Computed values

r2SCAN predicts that LaFe2GeN (No. 63) has a dNN(Fe–N) of 1.89 angstrom, a dNN(Fe–Ge) of 2.50 angstrom and a dNN(La–N) of 2.68 angstrom. r2SCAN+rVV10 predicts that CdGaAlSe4 (No. 82) has a dNN(Al–Se) of 2.40 angstrom, a dNN(Ga–Se) of 2.41 angstrom and a dNN(Cd–Se) of 2.65 angstrom. r2SCAN+rVV10 gives K3PbPu3S8 (R-3m) a dNN(Pu–S) of 2.72 angstrom, a dNN(Pb–S) of 2.93 angstrom and a dNN(K–S) of 3.18 angstrom. r2SCAN+rVV10 predicts that SbBO3 (No. 2) has a dNN(B–O) of 1.36 angstrom and a dNN(Sb–O) of 1.98 angstrom. r2SCAN predicts that Ba2RhHfO6 (No. 225) has a dNN(Rh–O) of 2.01 angstrom, a dNN(Hf–O) of 2.07 angstrom and a dNN(Ba–O) of 2.89 angstrom. r2SCAN+rVV10 predicts that C26H22O10 (No. 2) has a dNN(H–O) of 1.01 angstrom, a dNN(C–H) of 1.08 angstrom, a dNN(C–O) of 1.22 angstrom and a shortest C–C bond length of 1.39 angstrom. r2SCAN predicts that V2BC (No. 63) has a shortest B–B bond length of 1.77 angstrom and a dNN(V–C) of 1.94 angstrom. r2SCAN gives ordered CaMg1.5Zn0.5 (No. 194) a dNN(Mg–Zn) of 2.95 angstrom and a dNN(Ca–Mg) of 3.45 angstrom. r2SCAN+rVV10 gives K2YUSe4 (P2/m) a dNN(Y–Se) of 2.89 angstrom, a dNN(U–Se) of 2.95 angstrom and a dNN(K–Se) of 3.26 angstrom. r2SCAN gives FrAgH2 (Fd-3m) a dNN(Ag–H) of 1.88 angstrom and a dNN(Fr–H) of 3.60 angstrom. r2SCAN gives K2Cu(SO4)2·6H2O (No. 14) a dNN(H–O) of 0.98 angstrom, a dNN(S–O) of 1.47 angstrom, a dNN(Cu–O) of 1.93 angstrom and a dNN(K–O) of 2.78 angstrom. r2SCAN+rVV10 predicts that Tl2CuHgI6 (C2/m) has a dNN(Cu–I) of 2.63 angstrom, a dNN(Hg–I) of 2.66 angstrom and a dNN(Tl–I) of 3.46 angstrom. r2SCAN gives Lu2Ge2O7 (lutetium pyrogermanate) (No. 2) a dNN(Ge–O) of 1.74 angstrom and a dNN(Lu–O) of 2.18 angstrom. r2SCAN gives NbCoGa (No. 194) a dNN(Co–Ga) of 2.44 angstrom and a shortest Nb–Nb bond length of 2.75 angstrom. r2SCAN+rVV10 predicts that CsCaSbI6 (No. 149) has a dNN(Sb–I) of 3.03 angstrom, a dNN(Ca–I) of 3.12 angstrom and a dNN(Cs–I) of 3.75 angstrom. r2SCAN gives CaMg8Ir4 (I4/mmm) a dNN(Mg–Ir) of 2.70 angstrom and a dNN(Ca–Mg) of 2.99 angstrom.